| Compound | Space group | Functional | Powder SHG coefficient [pm/V] | Maximum SHG coefficient d for parallel pump and harmonic polarizations [pm/V] | Miller's ratio [pm/V] |
|---|---|---|---|---|---|
| BaZnOTe | P6$_3$mc | r²SCAN | 4.88 | 12.0 | 0.046 |